With PBE, we obtain for the (10-10) surface of NiAs-type CrSb (space group P63/mmc) (3.5 Å film) (remark: doubtful: a reported test of magnetic order or of stability may not show what is said of it) a spin polarization P close to the Fermi level of 31.45 %.